Simulation summary

With GLLB-SC, we obtain for C$_{8}$H$_{7}$NO$_{2}$ (P2$_{1}$) (under 1 GPa) a calculated bandgap of 4.04 eV. Calculations on MoIr3Pt2 (C2/m) (on the lattice of MoIr3Co2) with PBEsol yield a calculated bandgap of 0.00 eV. With GW (G0W0@HSE06), we obtain for CaSrTi$_{2}$O$_{6}$ (I$\bar{4}$2m) (under 4 GPa) a calculated bandgap of 4.18 eV. Calculations on NbSiSe (P4/nmm) (-0.8% (001) biaxial strain) with HSE06+D3(BJ) yield a calculated bandgap of 0.00 eV. Calculations on ScAg$_{5}$As (P4/mmm) (in the unit cell of ScPd$_{5}$As) with PBEsol yield a calculated bandgap of 0.00 eV. Calculations on Mo2Al3 (I4/mmm) with PBEsol+DMFT yield a calculated bandgap of 0.00 eV. With HSE06, we obtain for Lu$_{3}$ScSb$_{4}$ (Pm$\bar{3}$m) (+3% axial strain along [111] at fixed cross-section) a calculated bandgap of 0.00 eV. Calculations on LaYSn2Sb2O12 (P31m) (+1.5% biaxial strain in the (0001) plane) with r2SCAN yield a calculated bandgap of 2.33 eV.